Calculated properties

* an extra Mg atom in amorphous Ru50Zr50, relaxed from the largest voids, mean over sites: r2SCAN (remark: not checked against measurements; a learned potential made the glass) solution energy (against bulk Mg) 0.49 eV
* hydroxylated anatase TiO2 (001) facet with 4.7 singly coordinated OH groups per nm², Cl atom (in Cl3Ti; bonded to Ti, and to Ti of the surface) of the adsorbed product of the step O-H* + TiCl4 → O-TiCl3* + HCl, 0.78 nm⁻² coverage: r2SCAN+rVV10 (remark: the real surface's full reconstruction is left out; the product may have lower forms) height above the adsorbate-free surface's top heavy atom 0.9 Å
* inward hopping of B atoms at the RuAl(110) surface with Al/Ru termination, 1.3 B atoms per nm², from the lowest-energy adsorption site to the lowest-energy subsurface site at depth ≤ 2.15 Å: r2SCAN+rVV10 + harmonic transition-state theory on rescaled rev-vdW-DF2 geometries and vibrations (remark: not checked against measurements; the slab may have a lower magnetic state) log10 of the rate constant in s⁻¹ (200 °C) 2.5, log10 of the rate constant in s⁻¹ (300 °C) 4.3, log10 of the rate constant in s⁻¹ (400 °C) 5.6
* the gas-phase dissociation SnCl4(OH2) → SnCl4 + H2O: CCSD(T)//ωB97X-D3(BJ) (remark: not checked against measurements) bond dissociation energy at 0 K 0.24 eV